r²SCAN+rVV10 run on Y3Te2S2 (C2/m), (001) facet, 14.4 Å film finished: surface formation energy = 0.53 J m-2
PET-OMAD-S (machine-learned potential) run on Cd2Pb4Se5Te (P-3m1), (10-10) facet, 11.0 Å film finished: surface formation energy = 0.42 J m-2
DFT-r2SCAN run on AlNiCoRu (I-4m2), (100) facet, 3.6 Å film finished: density of states within about 0.2 eV of the Fermi energy = 0.926 states/eV per atom, spin polarization near the Fermi level = -20.13 %, largest local magnetic moment (spin contribution) = 1.840 μB
DFT-PBEsol run on Ni4Sr3Sb4 (I-42m), neutral Ni on the Sb site, 33-atom cell, from the pure elements finished: energy of formation = 2.00 eV